GAM predicts that Al$_2$RhNi in Fm$\bar{3}$m (remark: without LO-TO splitting) has a highest phonon wavenumber at q = 0 (without LO–TO splitting) of 341 cm⁻¹.
DFT-r2SCAN gives RhIrGe$_4$ in P4/mmm (at the lattice parameters of IrRhSn$_4$) a density of electronic states g(E) within roughly 0.2 eV on either side of the Fermi level of 0.480 states/eV per atom.
rev-vdW-DF2 predicts that Zr$_2$HfSTe$_5$ in Cm has a density of electronic states g(E) within roughly 0.2 eV on either side of the Fermi level of 0.258 states/eV per atom.
HISS gives Fe4PdPtB4 in P4/m (no spin) (remark: doubtful: it includes the strain energy of another functional's geometry) a total energy with respect to the ferromagnetically initialised solution of 1743 meV per Fe atom.
DFT-r2SCAN gives Co$_2$TiAs$_2$ in P$\bar{3}$m1 (under uniaxial strain of +0.5% in the [1$\bar{1}$00] direction) a mean transverse strain ε$_{trans}$ of -0.180 %.
DFT-PBEsol gives La2YAlO6 in I4/m an atomic volume of 12.8 Å3/atom.
LDA (VWN) gives ZnPtHfMg in P4$_2$/mmc a density of electronic states g(E) within roughly 0.2 eV on either side of the Fermi level of 0.470 states/eV per atom.
DFT-r2SCAN gives AuNi$_2$Mn$_2$ in P4/mbm (at the lattice parameters of Ti$_2$Ni$_2$Au) a density of electronic states g(E) within roughly 0.2 eV on either side of the Fermi level of 0.500 states/eV per atom, a spin polarisation near the Fermi level of -33.15 % and a largest local spin magnetic moment μ$_{spin}$ of 3.866 μ_B.
DFT-HSE06 gives zincblende zinc sulfide in F$\bar{4}$3m a calculated lowest direct bandgap of 3.278 eV and an energy relative to the P3m1 phase of -0.59 meV atom⁻¹. In the lab, it shows a band gap of 3.68 eV (zinc blende, direct, bulk).
DFT-HSE06 predicts that tristrontium tungstate in C2/m ((010) in-plane biaxial strain of -1%) has a longest W bond length in the first coordination shell of 1.924 Å and a strain perpendicular to the (010) plane of 0.824 %.
DFT-PBEsol predicts that Ga$_3$Ir$_2$Mg$_2$ in C2/m (+2.4% (001) biaxial strain, out-of-plane dimension fixed) has a density of electronic states g(E) within roughly 0.2 eV on either side of the Fermi level of 0.400 states/eV per atom and a mean in-plane stress σ$_∥$ (positive = tensile) of 4.610 GPa.
DFT-r2SCAN gives FeTiO$_3$ in Pm$\bar{3}$m (remark: doubtful) a ΔE$_f$ of -1.53 eV/atom. Experimentally, FeTiO3 (ilmenite, R-3) has a formation enthalpy of -1233.3 kJ/mol (298 K).
DFT-r2SCAN gives potassium astatide in P6$_3$/mmc a ΔE$_f$ of -1.66 eV/atom.
PET-OMat-S (machine-learned potential) gives V$_3$C in Pnma a ΔE$_f$ of -0.33 eV/atom.
DFT-HSE06 predicts that MnTiCl6 in R-3 has a net magnetic moment μ of 0.62 μB/atom.
r2SCAN+rVV10 predicts that Sn$_5$S$_7$ in P$\bar{3}$m1 (+1.6% (0001) biaxial strain, out-of-plane dimension fixed) (remark: doubtful) has a strain energy of 4.346 meV atom⁻¹.
SevenNet-l3i5 (machine-learned potential) gives Ni$_2$La$_3$CaSi$_2$ in P1 (remark: doubtful: it relaxed to a cell whose proportions differ from the given one's by over 8%) an atomic volume of 23.8 Å3/atom.
DFT-PBEsol gives ZrTaSi3C5 in Cm a density of electronic states g(E) within roughly 0.2 eV on either side of the Fermi level of 0.216 states/eV per atom.
DFT-PBEsol gives spinel CdY$_2$S$_4$ in Fd$\bar{3}$m a harmonic average of the effective mass of holes over crystal directions of 0.485 m_e.
DFT-HSE06 gives Zr$_2$LaNaO$_6$ in R3 (under uniaxial strain of -1.5% in the [1$\bar{1}$00] direction) an atomic volume of 13.5 Å3/atom.
DFT-HSE06 predicts that CoFeY$_2$Ge$_4$ in C2 (C2-type ordering) (remark: doubtful: it includes the strain energy of another functional's geometry) has a ΔE$_f$ of -0.36 eV/atom.
TASK gives In2Al3As4Sb in Imm2 (remark: doubtful) a harmonic average of the effective mass of holes over crystal directions of 0.393 m_e.
DFT (LDA) predicts that Rb2ZnCl2Br2 in I4/mmm has a Debye temperature from elastic wave velocities of 156.6 K.
DFT-HSE06 predicts that AuAlSnSe4 in I-4 has a calculated lowest direct bandgap of 1.634 eV and a median optical transition energy E$_{med}$ of 5.499 eV.
HSE06+BSE gives AgCN in P6mm an E$_B$ of the lowest-lying direct exciton of 0.729 eV, a first bright exciton energy E$_X$ of 3.447 eV, an onset energy of strong light absorption (abs. coeff. 10/μm) of 3.245 eV, a R(589 nm) of 13.02 % and a n(589 nm) of 2.129. When AgCN (trigonal, R3m) is measured, the refractive index is 1.685 (at 589 nm, in the basal plane).
PBEsol+SOC predicts that Ga$_2$Ni$_5$Mn in I4/mmm (remark: not the ground state) has a calculated electronic band gap of 0.00 eV.
DFT-PBEsol gives CrIrCoSn in F-43m a net magnetic moment μ of 1.00 μB/atom.
DFT-PBEsol gives Na$_2$CsAs in Fm$\bar{3}$m (remark: without LO-TO splitting) a highest phonon wavenumber at q = 0 (without LO–TO splitting) of 136 cm⁻¹.
DFT-HSE06 predicts that scheelite-type scandium vanadate in I4$_1$/a has a cell parameter a of 4.848 Å, a unit cell dimension c of 10.65 Å, a calculated density of 4.241 g/cc, an average nearest-neighbour interatomic distance of 1.797 Å, a shortest V nearest-neighbour distance of 1.717 Å and a longest V bond length in the first coordination shell of 1.717 Å. In the lab, ScVO4 (I41/amd) shows a density of 3600 kg/m³.
HSE06+D3 predicts that CO$_{14}$ in R$\bar{3}$m (remark: doubtful) has a harmonic average of the effective mass of holes over crystal directions of 8.027 m_e.
DFT-HSE06 predicts that PdV$_3$N in Pm$\bar{3}$m has a calculated electronic band gap of 0.00 eV.
HLE17 gives Al$_4$GaSbAs$_4$ in Imm2 an electron band mass of 0.11 m_e.